Computed values

CH$_3$Cl* → CH$_3$* + Cl* on Ni(111)
functional: r2SCAN+rVV10//rev-vdW-DF2
remark: not checked against measurements
ΔE of reaction with adsorbates at infinite separation: -1.84 eV